## Sc2GaAl3N6 in Cm, (100) plane strained biaxially by -1%
DFT-PBE results
remark: doubtful
conduction-band effective mass: 0.34 mₑ

## In2Ga3AsN4 in P1, uniaxially strained by +2.4% along [001], zero transverse strain
DFT-r2SCAN results
conduction-band effective mass: 0.06 mₑ